DFT results

crystal, case, functional, remark, free-surface segregation energy from a substitutional site in bulk Cu (negative if bound) (solute at its most stable site on either fracture surface) [eV]
fcc Cu Σ3(112)[1-10] symmetrical tilt grain boundary with Bi solute, A = 0.63 nm² per solute, r²SCAN, not checked against measurements, -3.14